{"compound": "H2O(ads) → OH(ads) + H(ads) on chd-precovered (1.2 nm⁻²) Ru(10-15)", "system": "1.69 nm² cell, chd: 1,3-cyclohexadiene", "method": "harmonic transition-state theory on r²SCAN+rVV10//rev-vdW-DF2", "remark": "the same calculation in rev-vdW-DF2 missed its lab check on clean surfaces' barriers", "200 °C forward rate constant, log10(k/s⁻¹)": 7.6, "300 °C forward rate constant, log10(k/s⁻¹)": 8.5, "400 °C forward rate constant, log10(k/s⁻¹)": 9.1, "log10 of the backward rate constant in site⁻¹ s⁻¹ at 300 °C and unit coverages": 0.0}
{"compound": "(0001) face of bare cobalt", "system": "ordered monolayer of the carboxylic acid C7HF5O2 (R-COOH → RCOO* + ½ H2, R = pentafluorophenyl), surface density 3.17 molecules per nm², 2 in each cell", "method": "r²SCAN+rVV10 on rev-vdW-DF2 geometries", "remark": "not checked against measurements", "per-molecule reaction energy ΔEr (from the uncoated surface and gaseous reactant, ΔEr < 0 favorable) [eV]": -1.58, "work function of the bare surface [eV]": 5.13}
{"compound": "gaseous MoH(CH2SiH2CH2SiH3)Cp2", "method": "ωB97X-D3(BJ)", "permanent electric dipole moment (μ) [D]": 3.04}
{"compound": "molybdenum disilicide", "space_group": "I4/mmm", "system": "Zr_{Si}", "method": "r2SCAN", "remark": "not checked against measurements; may not be converged with the cell's size", "solution energy of Zr relative to bulk Zr and bulk Si [eV]": 2.01}
{"compound": "CH3CHI adsorbed on Ir(111) precovered with 2.5 Me-amd per nm²", "system": "1.61 nm² cell, Me-amd: N,N'-dimethylacetamidinate", "method": "rev-vdW-DF2", "remark": "this method missed its lab check on clean surfaces", "formation energy relative to CH4(g), HI(g) and H2(g) [eV]": 0.65}
{"compound": "a shorted capacitor of tetragonal (P4mm) BaTiO3 (001) between Pt(001) electrodes", "system": "17 cation planes thick, ending in TiO2, fcc Pt strained to fit the film, abrupt single-domain model, with Sn in place of all the outermost cations at its top interface, polarized toward the top interface, reached by spontaneous reversal from the opposite polarity", "method": "r²SCAN+rVV10", "remark": "not checked against measurements", "out-of-plane internal field E_int in the film (positive if parallel to the polarization) [MV/cm]": 3.4}
{"compound": "amorphous In-Ga-Zn-O (In:Ga:Zn = 3:1:1)", "system": "H on metal at an O vacancy holding one H (charge -1; with two electrons trapped on metals)", "method": "LAK on r²SCAN geometries", "remark": "such values missed their lab check, which had only other elements; a learned potential made the glass; most sites may ionize in a larger cell; some sites aren't minima in HSE06; some sites include a lasting rearrangement of the glass; most sites are probably less stable than at charge +1", "mean magnitude of the nuclear quadrupole coupling constant C_Q of ²H over the 12 sites bonded to 1 In and 1 Zn [MHz]": 0.068}
{"compound": "thermal ALD of RuAl on Al-terminated RuAl(100) from Ru(C6H6)(chd), then Al(CH3CH(CH2)CH3)3", "system": "doses: 10 Pa for 2 s then 100 Pa for 10 s, with 5 s purges, chd: 1,3-cyclohexadiene", "method": "a mean-field microkinetic model on r²SCAN+rVV10//rev-vdW-DF2 (worse than guessing on published processes)", "remark": "this model missed its lab check; growth from the precursor alone may be false; the model has no sink for the precursor's carbon, so any that stays limits growth; the cycles deposit an excess of the co-reactant's metal; the co-reactant alone keeps depositing its own metal", "net Al atom uptake per ALD cycle at 400 °C [atoms/nm²]": 1.4e+06, "net Ru atom uptake per ALD cycle at 400 °C [atoms/nm²]": 0.046}
{"compound": "As dangling bond (back-bonded to two Ga) near the Al2O3/As-terminated GaAs(001) interface", "system": "0.7 Å into the GaAs from interface 1, the upper As-terminated (001) face of GaAs against Al2O3, total charge -1, reaction: As-H + H in a bond of the channel → bare As + H2", "method": "r2SCAN", "remark": "one path at one site in one model; the bonds that change differ from those named; the H2 is bound to the site; an end point may not be fully relaxed; the path dips below its end; not checked against measurements", "energy of the final state relative to the neutral dangling bond alone, H2 in the gas and an electron at the conduction edge of GaAs [eV]": -0.33}
{"compound": "hydroxylated α-Al2O3(0001), with 15.3 bridging OH per nm²", "system": "band of the Al-O stretch of OH bonded to two Al (mixed with the bend of OH bonded to two Al; one mode per cell) at the reacting site after the step O-H* + (O)2HfCl2* → (O)3HfCl* + HCl (earlier: HfCl4 binds at O-H and loses Cl as HCl, then the grafted group loses Cl as HCl to another O-H), 1.4 nm² cell", "method": "PBEsol", "remark": "the product may have lower forms", "mean length of the bonds involved in the stretch [angstrom]": 1.839}
{"compound": "gas-phase dissociative ionization e⁻ + As(NEt2)2(OH) → As(NEt2)(OH)⁺ + NEt2 + 2 e⁻", "method": "PBE0-D3(BJ)//ωB97X-D3(BJ)", "remark": "not checked against measurements", "thermochemical threshold at 0 K [eV]": 8.49}
{"compound": "amorphous In-Ga-Zn-O (In:Ga:Zn = 3:2:1)", "system": "O atom (bonded to 3 In and 1 Ga; 2.71 Å from the defect) at an O vacancy holding one H (charge +1; as H on metal; the missing O was bonded to 2 In and 1 Ga; nearest metals In at 1.9 Å, In at 2.1 Å, Ga at 2.7 Å, Ga at 3.1 Å and Ga at 3.4 Å)", "method": "LAK on r²SCAN geometries", "remark": "such values missed their lab check; a learned potential made the glass; the sign means little, as η is near 1", "C_Q (e²qQ/h) of ¹⁷O [MHz]": -1.13}